First-principles data

Formula  System  Method  Remark  Smallest bonded Si–O distance [Å]  Distance from Si to its farthest bonded O neighbor [Å]  d(Si–N_ads) [Å]
dried amorphous SiO2, with strained, exposed Si and 1.4 free OH per nm²  surface Si atom (bonded to 4 O, and to N of the adsorbate; 1.4 Å below the adsorbate-free surface's top heavy atom) beside intact adsorbed SiMe3(NEt2), coverage 0.69 per nm²  r2SCAN+rVV10  one small patch, and a learned potential made the glass; the surface is metastable, as it has a lower form  1.72  1.73  2.00